Calculated properties

formula	case	method	remark	binding energy relative to interstitial H 4.0 Å into amorphous SiO2, bound positive, Fermi level at the amorphous HfO2 conduction band edge [eV]
an O vacancy with added H near the interface of amorphous HfO2 on amorphous SiO2	1.5 Å into the amorphous SiO2 from interface 1	r²SCAN	one site in one model; the defect moves or rebonds away from this site; includes a wider rearrangement of the stack; not checked against measurements	1.58